1. Ge(100)-p(2×2) + 9.4 N/nm², adsorbed on the bare buckled-dimer surface, reaction 1/2 N2(g) → N(surface), periodic surface cell, 1.28 nm² in area: HSE06//r²SCAN+rVV10 (remark: r2SCAN+rVV10 missed its lab check on metals; a rebuilt layer, which a real surface needn't reach) average ΔE of reaction over the coverage range from 6.2 per nm² to the present coverage 0.08 eV
2. the aqueous cleavage of the Al-N bond of Al(OH)2(H2O)-NHAl(OH)2(H2O) (a cluster model of AlN) by oxalic acid, 3 further explicit waters, etchant at 1 mol/L, a path on which the metal first binds the new group: ωB97M-V/SMD//B3LYP-D4 (remark: this method missed its lab check; the metal has fewer neighbors than in many solids, so may react far more easily than its film; the metal may hold too few waters; ωB97M-V's barriers on metals are below measured ones; forms with a further bridge, which can be much lower, were left out) Δ‡G at 25 °C (greatest increase from the reactants or any preceding local minimum) 72.4 kJ/mol, log10 of the reaction rate per bond in 1/s from the Eyring equation at 25 °C with 1 M etchant 0.1
3. atomic F adsorbed on Ir(111) precovered with 3.9 N per nm², 1.03 nm² cell: rev-vdW-DF2 net adsorbate charge (Bader partitioning of the electron density) -0.55 e, ΔWF on adsorption 0.36 eV, maximum harmonic vibrational wavenumber of the adsorbate 510 1/cm
4. amorphous gallium-zinc oxide (5:1 Ga:Zn), Ga atom (bonded to 5 O; to 6 O without the defect; 3.30 Å from the defect) at an O vacancy (charge 0; the missing O was bonded to 3 Ga; nearest metals Ga at 1.4 Å, Ga at 1.6 Å, Ga at 2.6 Å, Ga at 3.3 Å and Ga at 3.3 Å): LAK on r²SCAN geometries (remark: such values missed their lab check; a learned potential made the glass; includes a lasting rearrangement of the glass; the sign means little, as η is near 1) ⁷¹Ga NMR quadrupolar coupling parameter C_Q 21.6 MHz
5. amorphous phase of In-Ga-Zn-O with 5:1:3 cation stoichiometry, H atom (of a hydroxyl; nearest O at 0.995 and 1.73 Å; its O has Zn at 2.05 Å (which has 5 O), In at 2.15 Å (5 O), In at 2.21 Å (5 O)) at interstitial H (charge -1; as a hydroxyl; nearest metals In at 2.5 Å, In at 2.5 Å, Zn at 2.5 Å, In at 2.6 Å and In at 2.7 Å): LAK on r²SCAN geometries (remark: such values missed their lab check, which had only other elements; a learned potential made the glass; it may ionize in a larger cell; metals trap two of the electrons, and in HSE06 such forms are almost never as stable as charge +1; includes a lasting rearrangement of the glass) ²H quadrupole coupling C_Q (eQV_zz/h) 0.196 MHz, asymmetry η<sub>Q</sub> of the quadrupole coupling tensor 0.04
6. monoclinic zirconia, osmium substitutional on zirconium, charge +1, spin 3/2, about C1 symmetry, nucleus: Os with 6 O at 1.90 to 2.04 Å, part of the defect and with the most spin: DD-PBE0 on HSE06 geometries (remark: transition-metal guests' couplings missed their lab check; much of the isotropic part may be the PAW potential's error; the PAW potential made test molecules' isotropic parts too large; the orbital term is left out, and may be large; the isotropic part lacks core polarization) ¹⁸⁹Os HFC constant a<sub>iso</sub> -316 MHz
7. Ga<sub>2</sub>O<sub>3</sub> (amorphous), O atom (bonded to 3 Ga; 2.88 Å from the defect) at an O vacancy holding one H (charge -1; as H on metal; the missing O was bonded to 3 Ga; nearest metals Ga at 1.9 Å, Ga at 2.0 Å, Ga at 2.2 Å, Ga at 3.0 Å and Ga at 3.2 Å): r2SCAN meta-GGA (remark: not checked against measurements; a learned potential made the glass; metals trap two of the electrons; without the cell's charged background, about 0.2 eV higher per unit of positive charge; with the core hole its sign may differ) O 1s binding energy shift in the initial-state approximation, relative to the O mean in the pristine film 0.10 eV, defect-induced initial-state shift in the O 1s binding energy of the same atom 0.21 eV
8. reaction cyclo[CCHCHCHCH]* → CHCHCHCHC* on Al/Cu-terminated η2-CuAl(001) (axes b < c < a): rev-vdW-DF2 (remark: this method missed its lab check) forward barrier E<sub>a</sub>,fwd, referenced to the adsorbed reactant 2.42 eV
9. alpha-cristobalite SiO<sub>2</sub> (101) surface carrying 4.9 × 10¹⁴ single silanols/cm², band of the O-H stretch of OH bonded to Hf and Si (one mode per cell) at the reacting site after the step O-Hf(OMe)3* + H2O → O-Hf(OH)(OMe)2* + MeOH (earlier: Hf(OMe)4 monomer binds at O-H and loses OMe as MeOH), computational cell 1.6 nm² in area: r²SCAN+rVV10 (remark: the product may have lower forms) average interatomic distance in the bonds that stretch 0.969 Å, axial component of the bond's Cartesian interatomic force constant 46.3 eV/Å²
10. S diffusion along the Σ13 (320)[001] symmetric tilt grain boundary in fcc Cu: DFT (PBEsol) (remark: the same calculation in r2SCAN missed its lab check) ΔE for moving the solute from its most stable bulk Cu site to the segregation site (negative = downhill) -0.84 eV
11. HZO (HfZrO<sub>4</sub>) [Pc, No. 7], tungsten–oxygen defect pair (W<sub>Hf</sub>–O<sub>i</sub>), polar orthorhombic phase, Hf and Zr in alternate (001) planes, charge +1, spin 1/2, about C1 symmetry, nucleus: Zr with 8 O at 2.13 to 2.46 Å, 4.4 Å from the atom with the most spin: DD-PBE0 on HSE06 geometries (remark: hardly checked against measurements for such a metal; this charge is never the stable one; the isotropic part is numerically unsure by about 3 MHz; the isotropic part lacks core polarization) ⁹¹Zr isotropic hyperfine coupling constant 1.53 MHz
12. Cu3Pt [Pm-3m], (100) surface, L12 structure, 18.4 Å slab, relaxed in the 1×1 cell, cut between atomic planes 1.84 Å apart, with Cu and Pt outermost on one side and Cu on the other, on the side cut with Cu outermost, for the Cu atom 1.78 Å below the outermost atom: r2SCAN meta-GGA atomic displacement along the outward surface normal from the bulk-truncated position 0.01 Å, lateral displacement relative to the bulk-terminated position 0.00 Å, q<sub>Bader</sub> 0.24 e, nearest-neighbor Cu-Cu distance 2.562 Å
13. Aurivillius-phase SrBi2Ta2O9 [Cmc21], C on Ta's site: DD-RSH-CAM (remark: this method missed its lab check) (3+/2+) level relative to the valence band maximum 1.60 eV, (3+/2+) level's depth below the conduction band minimum 2.83 eV, (2+/−) level relative to the valence band maximum 1.66 eV, (2+/−) level's depth below the conduction band minimum 2.78 eV
14. I-covered Rh(100) at a coverage of 7.0 I atoms/nm², starting from the clean surface, reaction 1/2 I2(g) → I(surface), periodic surface cell, 1.15 nm² in area: RPBE//r²SCAN+rVV10 (remark: r2SCAN+rVV10 missed its lab check; r2SCAN+rVV10's magnetism here may be an artefact) average ΔE of reaction over the coverage range from zero to the present coverage -1.34 eV, average ΔE of reaction over the coverage range from 3.5 per nm² to the present coverage -0.72 eV
15. F on O's site in amorphous Ga-Zn oxide (Ga:Zn = 2:1), at an O site originally bonded to Ga at 1.84 Å, Ga at 1.88 Å, Zn at 1.96 Å, Fermi level at the conduction band minimum, against ½F2 and ½O2: HISS (remark: a learned potential made the glass; not checked against measurements; one site in one model; includes a lasting rearrangement of the glass) E<sub>f</sub> (q = +1) -0.05 eV
16. arsenic dangling bond backed by two gallium atoms in the vicinity of the interface of Al<sub>2</sub>O<sub>3</sub> with arsenic-terminated GaAs(001), 0.7 Å into the GaAs from interface 1, the upper As-terminated (001) face of GaAs against Al2O3, total charge +1, reaction: As-H → bare As + H in a nearby bond: HISS (remark: one path at one site in one model; a route with other bond changes is lower; the bonds that change differ from those named; not checked against measurements) E<sub>TS</sub> (ref. neutral passivated site + h⁺ at the GaAs VBM) 1.72 eV
17. the reaction BH3* → BH2* + H* on Ru(0001) precovered with 3.1 Me-amd per nm², 1.59 nm² cell, Me-amd: N,N'-dimethylacetamidinate: rev-vdW-DF2 (remark: not checked against measurements) ΔE<sub>rxn</sub> (species adsorbed separately) 0.03 eV
18. tungsten carbide (WC) [P-6m2, No. 187], In in solid solution, Δμ<sub>i</sub> ≤ 0 and vacancy E<sub>f</sub> ≥ 0 as the only bounds on the rich limits, no limits from other compounds: PBEsol on r²SCAN geometries (remark: the same calculation in r2SCAN missed its lab check; this route is in doubt) W-rich equilibrium activation enthalpy of diffusion via V_C, with its most stable site as the zero of energy 9.13 eV, activation energy for C-vacancy-mediated diffusion at equilibrium under C-rich conditions, referenced to the most stable site 10.60 eV
19. an O vacancy in amorphous In-Ga oxide (In:Ga = 1:5), mean over sites: r2SCAN meta-GGA (remark: a learned potential made the glass; not checked against measurements) minimum activation energy for a single vacancy jump, charge state +2 0.74 eV
20. diamond (Fd-3m) with Tl on 1.56% of the C sites (2.8×10²¹ cm⁻³), periodic array of neutral dopants, at the undoped r2SCAN lattice, no spin-orbit coupling: HSE06 on r²SCAN geometries (remark: not checked against measurements) computed undoped host band gap 5.295 eV
21. amorphous In-Ga oxide (In:Ga = 2:1), O atom (of a hydroxyl; neighbours In at 2.10 Å (which has 6 O), In at 2.12 Å (6 O); H at 0.982 Å; 0.98 Å from the defect) at interstitial H (charge +1; as a hydroxyl; nearest metals In at 2.5 Å, In at 2.5 Å, In at 2.6 Å, In at 2.9 Å and Ga at 3.0 Å): r²SCAN ΔSCF (remark: a learned potential made the glass; without the cell's charged background, about 0.2 eV higher per unit of positive charge) ΔE<sub>B</sub>(O 1s) with respect to the pristine-film O average 0.90 eV
22. the gas-phase ligand exchange Hf(N(CH3)2)4 + SiH2I2 → Hf(N(CH3)2)3I + SiH2IN(CH3)2: transition-state theory with Eckart tunneling on ωB97M-V//ωB97X-D3(BJ) (remark: not checked against measurements; overstated, as the saddle lies below the reactants) log10 of the high-pressure-limit rate constant (cm³ molecule⁻¹ s⁻¹) at 100 °C -15.2, log10 of the high-pressure-limit rate constant (cm³ molecule⁻¹ s⁻¹) at 200 °C -15.6, log10 of the high-pressure-limit rate constant (cm³ molecule⁻¹ s⁻¹) at 300 °C -15.8, log10 of the high-pressure-limit rate constant (cm³ molecule⁻¹ s⁻¹) at 400 °C -16.0
23. hafnium oxide (HfO<sub>2</sub>) [Pca2<sub>1</sub>, No. 29], silicon–silicon defect pair (Si<sub>Hf</sub>–Si<sub>Hf</sub>), charge -1, spin 1/2, about C1 symmetry, nucleus: O with 3 Hf at 2.07 to 2.12 Å, 2.85 Å from the atom with the most spin: DD-PBE0 on HSE06 geometries (remark: this charge is never the stable one; the electron may be partly the host's own) Fermi contact hyperfine coupling a<sub>iso</sub> of ¹⁷O -46.0 MHz, ¹⁷O dipolar hyperfine coupling T (A∥ = a<sub>iso</sub> + 2T) -6.99 MHz, ¹⁷O nuclear quadrupole coupling e²Qq/h 1.70 MHz, net spin within the atom's Voronoi cell 0.070 electrons
24. non-polar orthorhombic (Pbcn) HfO2 with La on 6.25% of the cation sites and compensating vacancies on 1.56% of the O sites, with the dopants filling adjacent cation planes in turn, normal to the polar phase's b axis, variable-cell relaxation to zero stress, Hf<sub>30</sub>La<sub>2</sub>O<sub>63</sub> supercell: r²SCAN+rVV10 (remark: not checked against measurements) energy relative to the polar orthorhombic Pca2_1 phase 67.7 meV per formula unit